With rev-vdW-DF2, we obtain for monoclinic Ta2HfTe6 in #12 (at a pressure of 2 GPa) a volume of 26 Å³ per atom.